| compound | symmetry | system | method | largest atomic spin magnetic moment [μB] |
|---|---|---|---|---|
| Cs2UBr6 | #225 | (111) surface plane, thickness t = 6.4 Å | HSE06 | 2.046 |